Calculated properties

PBEsol on r2SCAN+rVV10 geometries run on antipolar o-Hf0.5Zr0.5O2 (100) film (Pbca, freestanding, 6 cation layers thick), clean slab, Hf and Zr on alternating planes, indexed to a 10.0 × 5.2 × 5.1 Å bulk cell (remark: not checked against measurements) finished: γ_surf (mean of both faces) = 1.83 J m⁻², energy above the bulk monoclinic (P21/c) polymorph = 545.7 meV per cation, bulk energy of the parent phase with respect to monoclinic P21/c bulk = 40.9 meV per cation, magnitude of the vacuum-level step across the film = 0.00 eV